DFT results

| Compound | Symmetry | System | Theory | low-frequency dielectric constant |
|---|---|---|---|---|
| Ba2CdTeO6 | R-3, No. 148 | +1.2% biaxial strain parallel to (0001) | r2SCAN+D3(BJ)-ATM | 16.9 |
| Rb2Ag2ThS4 | C2/m, No. 12 | at the lattice parameters of K2Ag2ThS4 | PBEsol | 10.9 |
| Ba4SSe3 | Cmmm | -1.2% biaxial strain in the (100) plane | r2SCAN | 12.4 |
| ordered AlP0.4As0.6 | I-4m2, No. 119 | P = 1.5 GPa | PBEsol | 11.0 |
| MgAg2SiS4 | I-42m | - | LDA | 8.5 |
| ordered Mg0.75Cd0.25O | P-6m2, No. 187 | - | PBEsol | 11.4 |
| AgGaBr2I2 | P1, No. 1 | - | PBEsol | 6.0 |
| Sr6PbO8 | Fm-3m, No. 225 | - | PBEsol | 14.2 |